{"compound": "monoclinic PbInBa2P", "space_group": "P2_1/m", "method": "DFT (r2SCAN)", "closest atom–atom distance [Å]": 2.501}
{"compound": "La3CuO6", "system": "(110) film, about 10 Å thick (on the ordered crystal's own axes)", "method": "DFT (r2SCAN)", "IP [eV]": 5.38}